Computed values

compound & system & method & remark & result \\
\hline
reaction MoH2(C5H5)2 + TiCl$_{4}$ → MoHCl(C5H5)2 + TiHCl$_{3}$ in the gas phase & - & PBE0-D3(BJ)//ωB97X-D3(BJ) & not checked against measurements & enthalpy of reaction at 298 K 114.7 kJ/mol \\
gas-phase abstraction Cu(P(CH3)3)Cp + H → Cu(P(CH2)(CH3)2)Cp + H2 & - & ωB97M-V//ωB97X-D3(BJ) & this method missed its lab check on transition metals' reaction enthalpies & enthalpy of reaction at 298 K -9.5 kJ/mol; Δ$_{r}$G(100 °C, 1 bar) -21.2 kJ/mol; Δ$_{r}$G(200 °C, 1 bar) -24.6 kJ/mol; Δ$_{r}$G(300 °C, 1 bar) -28.1 kJ/mol; Δ$_{r}$G(400 °C, 1 bar) -31.7 kJ/mol \\
Ti(CH$_{3}$)Cl$_{3}$ + CH$_{3}$CH(CH$_{3}$)OH → Ti(CH$_{3}$CH(CH$_{3}$)O)Cl$_{3}$ + CH$_{4}$ (protonolysis, gas phase) & - & ωB97M-V//ωB97X-D3(BJ) & this method missed its lab check on transition metals' reaction enthalpies & enthalpy of reaction at 298 K -176.8 kJ/mol; Δ$_{r}$G(100 °C, 1 bar) -164.6 kJ/mol; Δ$_{r}$G(200 °C, 1 bar) -160.0 kJ/mol; Δ$_{r}$G(300 °C, 1 bar) -155.0 kJ/mol; Δ$_{r}$G(400 °C, 1 bar) -149.8 kJ/mol \\
gas-phase ligand-exchange reaction RuCl4 + SiH2Cl2 → RuHCl3 + SiHCl3 & - & PW6B95-D3(BJ)//ωB97X-D3(BJ) & not checked against measurements; a ground state's spin is unsure & enthalpy of reaction at 298 K -70.2 kJ/mol \\
the gas-phase ligand exchange Ru(acac)2(CO)2 + BH3 → RuH(acac)(CO)2 + BH2OC(CH3)(CHC(CH3)(O)) & acac: acetylacetonate & r2SCAN-D4//ωB97X-D3(BJ) & not checked against measurements & enthalpy of reaction at 298 K -111.9 kJ/mol \\
the gas-phase abstraction Ta(CH3)3Cl2 + CH3 → Ta(CH2)(CH3)2Cl2 + CH4 & - & PBE0-D3(BJ)//ωB97X-D3(BJ) & the same calculation in ωB97M-V missed its lab check on transition metals' reaction enthalpies & enthalpy of reaction at 298 K -33.8 kJ/mol \\
gas-phase addition W((CH3)3CN)2(N(CH3)2)2 + HCl → W((CH3)3CNH)((CH3)3CN)(N(CH3)2)2Cl & - & PBE0-D3(BJ)//ωB97X-D3(BJ) & not checked against measurements & enthalpy of reaction at 298 K -95.0 kJ/mol \\
the gas-phase ligand exchange Pt(acac)2 + SiCl4 → Pt(acac)Cl + SiCl3OC(CH3)(CHC(CH3)(O)) & acac: acetylacetonate & r2SCAN-D4//ωB97X-D3(BJ) & not checked against measurements & enthalpy of reaction at 298 K 153.3 kJ/mol \\